[DFT-r2SCAN] Li4Al3NbO8 (space group P63/mmc): E_f = -2.87 eV per atom
[DFT-r2SCAN] Ti5HgB8 (space group Pmmm): E_f = -0.93 eV per atom